PW91 run on CsCrAs2Te7 (space group C2) finished: net spin moment = 0.3 μ_B/atom
DFT-PBE run on (110) B2 iron monoaluminide surface, slab thickness = 16.3 Å finished: net spin moment = 0.5 μ_B/atom
DFT-PBEsol run on CaCoNiAs2 (calcium cobalt nickel arsenide) (space group I-4m2), (100)-oriented surface, slab thickness = 8.0 Å finished: net spin moment = 0.0 μ_B/atom
DFT (r2SCAN) run on intermetallic CoNiCu, (100) slab, ~12 Å thick ({0001} of the parent hexagonal lattice), outermost Co replaced by Ru finished: net spin moment = 0.6 μ_B/atom
DFT-PBEsol run on RhCo (space group R-3m), (11-20) surface, 7.8 Å film finished: net spin moment = 1.1 μ_B/atom
DFT-PBE run on Ni (nickel), (111) slab, thickness of about 12 Å, with substitution of the outermost Ni by Pd finished: net spin moment = 0.5 μ_B/atom
PBE+U run on Cs2NiO2 (cesium nickel oxide) (space group I4/mmm) finished: net spin moment = 0.4 μ_B/atom
DFT-PBE run on (110) intermetallic FeCoNi surface (space group I4mm), slab thickness = 8.7 Å finished: net spin moment = 1.7 μ_B/atom
DFT-PBE run on (11-20) intermetallic PdNi surface (space group P-6m2), slab thickness = 4.1 Å finished: net spin moment = 0.6 μ_B/atom
DFT (r2SCAN) run on intermetallic Al2MnCu (space group P4/mmm) finished: net spin moment = 0.7 μ_B/atom
DFT-PBEsol run on CoNiB (cobalt nickel boride) (space group Fmmm), (110)-oriented surface, slab thickness = 5.3 Å finished: net spin moment = 0.3 μ_B/atom
DFT (r2SCAN) run on (100) intermetallic NiFe surface (space group Pmmn), slab thickness = 5.0 Å finished: net spin moment = 1.9 μ_B/atom
DFT-PBE run on (010) intermetallic Fe4Ni surface (space group Fmmm), slab thickness = 6.0 Å finished: net spin moment = 2.3 μ_B/atom
DFT-PBEsol run on FeF2 (space group P42/mnm) (remark: not the ground state) finished: net spin moment = 1.3 μ_B/atom; vs observed: FeF2 (amorphous): saturation moment per atom = 1.3 μB (film, approximate; saturated at high field, below 21 K, magnetization)
DFT-PBE run on CrF2 (chromous fluoride) (space group P21/c) finished: net spin moment = 1.3 μ_B/atom
DFT (LDA) run on CdCl2-type nickelous iodide (space group R-3m) (remark: not the ground state) finished: net spin moment = 0.6 μ_B/atom